Calculated properties

When In₄As₃S (I4̄2m) (face: (0 0 1)) is calculated with a learned potential, on slabs that it relaxed and DFT didn't, the ⟨γ⟩_Wulff (MLIP-relaxed slabs, not DFT-relaxed) is 0.50 J/m2, the surface area share of the dominant form in the equilibrium morphology (slabs relaxed by ML potential, not DFT) is 37 %, the flatness of the Wulff construction from slabs optimized with a machine-learned interatomic potential and not with DFT is 1, the elongation of the equilibrium crystal shape from slabs relaxed with a machine-learned potential rather than DFT is 1.09, the Wulff particle sphericity Ψ (surface slabs relaxed by a machine-learning force field, not DFT) is 0.97 and the A({001})/A_total in the Wulff construction (slabs relaxed by MLIP only, not DFT) is 2 %. When MoIn₃₁O₃₂ (I4mm) is calculated with DFT (r2SCAN), the G-modulus is 27 GPa and the Young modulus is 74 GPa. When a (201)-oriented Al₅Cu₄Ni surface (C2/m) (non-spin-polarized) is calculated with DFT (r2SCAN), the vacuum work function is 4.29 eV. When Bi3GaO6 (Cmc21) is calculated with r²SCAN+rVV10, the density ρ is 8.65 g/cm³ and the atomisation energy per atom is 4.26 eV per atom. When La₄SbTe₇ (P4̄m2) is calculated with DFT (r2SCAN), the density ρ is 6.76 g/cm³, the signed distance to the hull of all other phases (positive above) is 12 meV atom⁻¹, the atomisation energy per atom is 4.44 eV per atom and the N(E_F) is 0.18 per eV per atom. When Mo₂Zr₂C₃ (C2/m) is calculated with DFT (PBEsol), the density ρ is 7.58 g/cm³, the signed distance to the hull of all other phases (positive above) is -10 meV atom⁻¹ and the N(E_F) is 0.48 per eV per atom. We ran a hydrogen-like model (on r²SCAN+rVV10's band mass) on Cu at an interstitial site in SnPbTe₂ (P4/mmm) (remark: a hydrogen-like estimate) and found that its donor transition level below the conduction band minimum is 0.00 eV and its trap depth of the deepest defect level, relative to the nearest band edge is 0.00 eV. In the lab, Al2S3 (R-3c) shows a density of 2.36 g/cm³ (γ). In the lab, Al2S3 (P61) shows a cohesive energy of 4.59 eV per atom (heats of formation). We ran r²SCAN+rVV10 on aluminum sulfide (R3̄c) and found that its density ρ is 2.92 g/cm³, its signed distance to the hull of all other phases (positive above) is 27 meV atom⁻¹ and its atomisation energy per atom is 4.57 eV per atom.